Compound & Space group & Theory & μ$_{0M}$ [T] & P(E$_{F}$) [%] \\
\hline
Ni$_{2}$Sc$_{6}$As & Immm & DFT (r2SCAN) & 0.027 & 10 \\